| formula | symmetry | functional | result |
|---|---|---|---|
| YGaC3 | P6/mmm | r²SCAN | formation energy -0.31 eV/atom |
| enargite-type copper thiophosphate | - | HSE | calculated least direct gap 2.52 eV; density 4.13 g/cm³; energy above competing phases -92 meV/atom |
| ordered LiSn₀.₅Ge₀.₅O₂ | Cm, #8 | GGA-PBEsol | magnetic moment 0.00 μB/atom |
| CaY₂Te₃ | Immm, #71 | r²SCAN+rVV10, from the Fermi surface | mean plasma frequency 4.34 eV |
| CsMgVO₄ | R3, #146 | r²SCAN+rVV10 | volume 19.6 Å³/atom |
| ZnInGaSe4 | I-4 | r²SCAN | electronic permittivity 6.91 |
| AgBiSbAs₅P₈ | Pnma, #62 | r²SCAN | magnetic moment 0.00 μB/atom |
| RbICl₂ (rubidium dichloroiodide) | R3̄m, #166 | r²SCAN+rVV10 | volume 32.0 Å³/atom |